First-principles data

Calculations on P-phase NbNaO3 with a symmetry test for piezoelectricity yield a maximum electromechanical coupling coefficient k_t² of 0.0 %, a maximum longitudinal piezoelectric strain coefficient of 0.0 pC/N, an unsigned longitudinal piezoelectric modulus d in the c direction of 0.0 pC/N, a maximum longitudinal piezoelectric constant e33 of 0.00 C/m2, a largest transverse piezoelectric stress coefficient e31,f of a film clamped in plane of 0.00 C/m2 and a maximum piezoelectric voltage constant g33 of 0.0 mV m/N. With r²SCAN, we obtain for orthorhombic MgGeN2 a maximum electromechanical coupling coefficient k_t² of 6.1 %, a maximum longitudinal piezoelectric strain coefficient of 6.1 pC/N, a maximum longitudinal piezoelectric constant e33 of 1.25 C/m2, a largest transverse piezoelectric stress coefficient e31,f of a film clamped in plane of 1.09 C/m2, a maximum piezoelectric voltage constant g33 of 64.5 mV m/N and a highest thin-film figure of merit for energy harvesting (e31,f²/ε) of 13.4 GPa. With r²SCAN, we obtain for Ga3ScN4 in Cm a maximum electromechanical coupling coefficient k_t² of 3.4 %, a maximum longitudinal piezoelectric strain coefficient of 5.7 pC/N, a maximum longitudinal piezoelectric constant e33 of 1.02 C/m2, a largest transverse piezoelectric stress coefficient e31,f of a film clamped in plane of 0.92 C/m2, a maximum piezoelectric voltage constant g33 of 50.5 mV m/N and a highest thin-film figure of merit for energy harvesting (e31,f²/ε) of 7.8 GPa. With a symmetry test for piezoelectricity, we obtain for SnNa2GeI3Br3 in P21/m a maximum electromechanical coupling coefficient k_t² of 0.0 %, a maximum longitudinal piezoelectric strain coefficient of 0.0 pC/N, an unsigned longitudinal piezoelectric modulus d in the c direction of 0.0 pC/N, a maximum longitudinal piezoelectric constant e33 of 0.00 C/m2, a largest transverse piezoelectric stress coefficient e31,f of a film clamped in plane of 0.00 C/m2 and a maximum piezoelectric voltage constant g33 of 0.0 mV m/N.